Calculated properties

| Compound | Symmetry | System | Theory | Remark | Result | measured |
|---|---|---|---|---|---|---|
| Cd2SnS2Se | P3m1 | - | DFT-PBEsol | - | second-order elastic constant C44 34.07 GPa; ν_VRH 0.324; longitudinal sound velocity vl (polycrystalline) 4.228 km s⁻¹; vt (polycrystal) 2.157 km s⁻¹; ΘD (elastic) 257.7 K | - |
| YBiO2I2 | P4mm | +3% biaxial strain in the (001) plane | r2SCAN+D3(BJ) | - | a-axis lattice constant 4.073 Å; c-axis lattice parameter 8.997 Å; ρ_calc 6.495 g/cm3; nearest-neighbor distance averaged over all atoms 2.670 Å; d_min(O–first shell) 2.278 Å; distance from oxygen to the furthest atom in its first coordination sphere 2.355 Å | - |
| HfSiC2 | R3m, #160 | - | DFT-r2SCAN | doubtful | conduction-band effective mass 0.64 m_0 | - |
| Mo2W5 | R-3m, #166 | - | EAM (force field) | - | wavenumber of the lowest-lying optical phonon at the Brillouin zone centre (negative if imaginary) 139.6 cm-1 | - |
| MgHg2S3 | Cmc21, #36 | - | DFT-r2SCAN | - | directionally averaged hole effective mass (harmonic mean) 0.397 m_0 | - |
| Cs3RbCu2AsP | Pm, #6 | - | PET-OMAD-S (machine-learned potential) | - | bulk modulus K 18 GPa | - |
| Ag4SrP2 | R-3m, #166 | - | DFT-HSE06 | - | near-Fermi-level density of states (DOS, window half-width ≈ 0.2 eV) 0.030 states/eV per atom; G_VRH 26.47 GPa; VRH-averaged elastic modulus E 70.35 GPa; second-order elastic constant C11 128.0 GPa; second-order elastic constant C12 63.33 GPa; second-order elastic constant C13 36.63 GPa | - |
| K3InCl6 | R-3, #148 | - | vdW-DF3-opt1 | - | E_f -1.85 eV/atom | - |
| In2SeS | Pmn21 | - | DFT (LDA) | - | calculated bandgap energy 1.04 eV | - |
| K2MgBrClI2 | Immm, #71 | - | DFT-r2SCAN | - | E_f -1.88 eV/atom | - |
| RbBaHgBi | F-43m, #216 | - | DFT-r2SCAN | - | ρ_calc 6.720 g/cm3; nearest-neighbor distance averaged over all atoms 3.702 Å; a-axis lattice constant 8.550 Å; mean distance between the rubidium site and the 8 closest atoms 3.702 Å | - |
| RbBeP | P-6m2 | - | SCAN | - | calculated bandgap energy 1.32 eV | - |
| chalcopyrite BeSiN2 | I-42d | +0.75% biaxial strain in the (100) plane | DFT-r2SCAN | - | c-axis lattice parameter 8.181 Å; ρ_calc 3.213 g/cm3; nearest-neighbor distance averaged over all atoms 1.753 Å; d_min(Si–first shell) 1.745 Å; distance from silicon to the furthest atom in its first coordination sphere 1.746 Å; out-of-plane strain ε⊥ for the (100) orientation -0.603 % | unstrained BeSiN2 (wurtzite, P63mc): density = 3.24 g/cm³ (calculated from lattice parameters, X-ray) |
| Al4Se3SCl4 | P1, #1 | - | rVV10 | - | mean atomic volume 25.7 Å3/atom | - |
| Cs2TeCl4IBr | I4mm, #107 | - | PBEsol+D3 | - | mean atomic volume 33.3 Å3/atom | - |
| HfSnS2Se2 | Cm, #8 | - | rVV10 | - | mean atomic volume 25.3 Å3/atom | - |